Computed values

| Compound | Symmetry | System | Theory | Mean strain normal to the load axis [%] |
|---|---|---|---|---|
| Ni3Ru3ZrSc | P-4m2 | -0.8% axial strain in the [110] direction | PBEsol | 0.256 |
| PbZrBa2O6 | P4/mmm | +1% axial strain in the [110] direction | PBEsol | -0.259 |
| titanium aluminium carbide 312 (Ti3AlC2) | P63/mmc | -1.5% axial strain in the [0001] direction | PBEsol | 0.263 |
| chalcopyrite ZnGeP2 | I-42d | +1.5% uniaxial strain along [001] | PBEsol | -0.463 |